First-principles data

the aqueous cleavage of the Si-O bond of Si(OH)2F-OSiH3 (a cluster model of SiO2) by OH⁻, 1 further explicit water, etchant at 1 mol/L, associative path by r²SCAN-D4/SMD//B3LYP-D4 (remark: this method missed its lab check; with so few waters the separated reactants lie too high, so the etchant seems too reactive) => activation free energy at 25 °C (largest rise from the reactants or any earlier minimum) 47.8 kJ/mol, base-10 logarithm of the per-bond Eyring rate in s⁻¹ at 25 °C and an etchant concentration of 1 mol L⁻¹ 4.4